First-principles data

ErIr3B2 in P6/mmm
functional: DFT-r2SCAN
shortest Ir–B distance: 2.21 angstrom
shortest Er–Er bond length: 3.11 angstrom

ytterbium americium niobium oxide Yb2AmNbO6 in Pc, No. 7
functional: DFT-r2SCAN
shortest Nb–O distance: 2.00 angstrom
shortest Yb–O distance: 2.24 angstrom
shortest Am–O distance: 2.39 angstrom

Y-Ir-Ga compound Y2IrGa in P21/m, No. 11
functional: DFT-r2SCAN
shortest Ir–Ga distance: 2.67 angstrom
shortest Y–Ir distance: 2.92 angstrom

LaIr3Al5 in Pnma
functional: DFT-r2SCAN
shortest Ir–Al distance: 2.43 angstrom
shortest La–Al distance: 3.16 angstrom

dysprosium rhenium carbide Dy2ReC2 in Pnma, No. 62
functional: DFT-r2SCAN
shortest Re–C distance: 1.91 angstrom
shortest Dy–C distance: 2.49 angstrom

Sr-Ca-Pd-Pt compound Sr2CaPd8Pt in R-3m, No. 166
functional: DFT-r2SCAN
shortest Pd–Pd bond length: 2.70 angstrom
shortest Pd–Pt distance: 2.75 angstrom
shortest Sr–Pd distance: 3.11 angstrom
shortest Ca–Pd distance: 3.13 angstrom

Hf-Fe-Sn compound HfFe4Sn in F-43m, No. 216
functional: DFT-r2SCAN
shortest Fe–Fe bond length: 2.47 angstrom
shortest Fe–Sn distance: 2.93 angstrom
shortest Hf–Fe distance: 2.93 angstrom

Pd2PtTe2 in Ibam
functional: DFT-r2SCAN
shortest Pd–Te distance: 2.63 angstrom
shortest Pt–Te distance: 2.69 angstrom

lanthanum nickel tin germanide La2Ni4Sn3Ge in P-4m2, No. 115
functional: DFT-r2SCAN
shortest Ni–Ge distance: 2.50 angstrom
shortest Ni–Sn distance: 2.50 angstrom
shortest La–Ni distance: 3.34 angstrom

Hg2Ga2IBr in Pmc21
functional: r2SCAN+rVV10
shortest Hg–Ga distance: 2.79 angstrom
shortest Ga–Br distance: 2.88 angstrom
shortest Ga–I distance: 3.09 angstrom

Sc-Mg-Pt-Ga compound ScMgPt4Ga2 in P4/mmm, No. 123
functional: DFT-r2SCAN
shortest Mg–Pt distance: 2.72 angstrom
shortest Pt–Ga distance: 2.72 angstrom
shortest Sc–Pt distance: 2.75 angstrom

Cu1 Fe1 O6 Te1 in P42nm, No. 102
functional: r2SCAN+U
shortest Te–O distance: 1.93 angstrom
shortest Cu–O distance: 1.98 angstrom
shortest Fe–O distance: 1.98 angstrom

C6H2Cl4 in P21/c, No. 14
functional: r2SCAN+rVV10
shortest C–H distance: 1.08 angstrom
shortest C–C bond length: 1.39 angstrom
shortest C–Cl distance: 1.72 angstrom

Y-Co-Ga compound Y6CoGa2 in P-62m, No. 189
functional: DFT-r2SCAN
shortest Y–Co distance: 2.78 angstrom
shortest Y–Ga distance: 3.17 angstrom

AuCu3-type LuPt3
functional: DFT-r2SCAN
shortest Lu–Pt distance: 2.87 angstrom

usovite-type Ba2CaMnFe2F14
functional: r2SCAN+U
shortest Fe–F distance: 1.91 angstrom
shortest Mn–F distance: 2.04 angstrom
shortest Ca–F distance: 2.23 angstrom
shortest Ba–F distance: 2.67 angstrom

Na4LiFeF8 in Cmmm
functional: r2SCAN+U
shortest Li–F distance: 1.91 angstrom
shortest Fe–F distance: 1.94 angstrom
shortest Na–F distance: 2.25 angstrom

titanium indium nitride Ti3InN in Cmmm, No. 65
functional: DFT-r2SCAN
shortest Ti–N distance: 2.04 angstrom
shortest Ti–In distance: 2.87 angstrom

cesium lithium uranium selenide Cs2Li2USe4 in C2/m, No. 12
functional: r2SCAN+rVV10
shortest Li–Se distance: 2.54 angstrom
shortest U–Se distance: 2.82 angstrom
shortest Cs–Se distance: 3.64 angstrom

CsXeF7 in P213
functional: DFT-r2SCAN
shortest Xe–F distance: 1.96 angstrom
shortest Cs–F distance: 3.13 angstrom

thallium zirconium tungsten oxide Tl2ZrW3O12 in R-3m, No. 166
functional: DFT-r2SCAN
shortest W–O distance: 1.89 angstrom
shortest Zr–O distance: 2.09 angstrom
shortest Tl–O distance: 2.86 angstrom

yttrium platinum tin silicide Y2Pt4SnSi3 in P-4m2, No. 115
functional: DFT-r2SCAN
shortest Pt–Si distance: 2.35 angstrom
shortest Pt–Sn distance: 2.61 angstrom
shortest Y–Si distance: 3.15 angstrom

Ir2FeAl in Fm-3m
functional: DFT-r2SCAN
shortest Ir–Al distance: 2.60 angstrom
shortest Ir–Fe distance: 2.60 angstrom

Sr-La-Ni-Ga compound Sr2LaNi4Ga2 in C2/m, No. 12
functional: DFT-r2SCAN
shortest Ni–Ga distance: 2.42 angstrom
shortest La–Ni distance: 2.87 angstrom
shortest Sr–Ni distance: 3.04 angstrom